Computed values

ωB97M-V//ωB97X-D3(BJ) predicts that the gas-phase DEA reaction ZrCl3(NiPr2) + e⁻ → ZrCl2(NiPr2)⁻ + Cl (remark: not checked against measurements) has a thermodynamic energy threshold E_thr at 0 K of 4.28 eV.

r2SCAN meta-GGA gives Cu_Si in zinc-blende SiGe (an ordered alloy, charge -3) (remark: such values missed their lab check; one k-point can split like atoms by about 0.3 eV) an initial-state ΔEB(Ge 2p) w.r.t. perfect crystal (avg. of 3 atoms at r = 2.3 Å from defect center, lower-valued of 2 site types at this r) of -1.62 eV and a Ge 2p BE shift vs. defect-free bulk in the initial-state approximation (single atom 2.3 Å from the defect centre, higher-valued of 2 environments at this distance) of -1.56 eV.